Calculated properties

With r2SCAN ΔSCF on r2SCAN+rVV10 geometries, we obtain for a surface Al atom (bonded to 3 O, and to I of the adsorbate; 0.4 Å above the adsorbate-free surface's top heavy atom; one of 3 alike) beside reacted TiI4 (split into I3Ti (on Al and O) and I (on Al)) on bare (0001) surface of α-Al2O3 (adsorption density 0.73 nm⁻²) (remark: its lab check passed, but had no case like this; its calibration, in a metal, may not carry over; other products may be lower) a core-level Al 2p3/2 binding energy (from the vacuum level of the adsorbate-free surface, calibrated to one measured line) of 78.98 eV.